Simulation summary

MoWS3Se [P3m1], at a pressure of 2 GPa
functional: HSE06+D3(BJ)
calculated smallest valence-to-conduction band gap at the same k-point: 1.526 eV

PbSi2 [P2/m], keeping the SnSi2 lattice
functional: TASK
electronic DOS in a window of about ±0.4 eV centered on the Fermi energy: 0.101 states/eV per atom

Cd3Nb2O8 [C2/m]
functional: DFT-PBEsol
average volume per atom: 14.2 Å^3/atom

half-Heusler PdYSb
functional: DFT-r2SCAN
calculated band-gap energy: 0.30 eV